Computed values

Calculations on B1 La1 Pt4 [P6/mmm] with r2SCAN yield a bulk modulus of 192 GPa.
Calculations on the chalcopyrite magnesium silicon arsenide (110) surface [I-42d] with the study of adsorption in HSE06 (starting from r²SCAN+rVV10's structures) yield an adsorption energy of C by HSE06 of 3.33 eV.